Computed values

At the HSEsol level, the (100) surface of potassium gadolinium palladium oxide KGdPdO3 (C2/m, monoclinic) (t_film = 12.5 Å) shows an electron affinity χ of 1.88 eV.
According to r2SCAN, a neutral indium interstitial (In_i) in intermetallic Hf6PtIn2 (P-62m, hexagonal) (27 atoms per supercell) has a maximum host-atom displacement of 2.021 Å.
According to HSE06, the (010) surface of intermetallic IrNi5Zn6 (Cmmm, orthorhombic) (t_film = 6.1 Å) has an electronic DOS in a window of about ±0.2 eV centered on the Fermi energy of 0.353 states/eV per atom.
According to HSE06, neutral antisite arsenic on the gallium sublattice (AsGa) (site 1 of 2) in In4Ga2PAs5 (Pm, monoclinic) (24-atom host supercell, chemical potentials taken from the elemental phases) (remark: doubtful: it includes the strain energy of another functional's geometry) has a defect formation enthalpy ΔHf of 2.32 eV.
According to HSE06, a substitutional germanium impurity at the arsenic site (GeAs) in BaHfAs2O8 (P-3, trigonal) (1/6 substitution) has a calculated max. energy gap near EF of 4.522 eV, a calculated energy gap between occupied and unoccupied states of 1.432 eV, a total spin magnetic moment of the cell of 1 Bohr magnetons and a maximum atom-resolved spin moment of 0.688 Bohr magnetons.
According to PBEsol, a substitutional tungsten impurity at the titanium site (WTi) (site 2 of 3) in zirconium titanium nitride ZrTiN2 (C2, monoclinic) (1/8 substitution) has an electronic DOS in a window of about ±0.4 eV centered on the Fermi energy of 0.385 states/eV per atom.
According to r2SCAN, a substitutional gallium impurity at the boron site (GaB) in FeB-type TiB (6.25% Ga-doped) has a lattice parameter a of 6.166 Å, a b of 3.087 Å, a unit-cell parameter c of 4.595 Å, an avg. dopant–NN distance (2 neighbors) of 2.088 Å and a relative change in volume per atom of 3.216 %.
At the r2SCAN level, the strontium scandium antimonide SrScSb (P4/nmm, tetragonal) shows a lattice parameter a of 4.572 Å, a unit-cell parameter c of 8.650 Å, a density of 4.671 g/cm^3, a mean nearest-neighbour (NN) spacing of 3.165 Å and a shortest interatomic contact of 3.065 Å.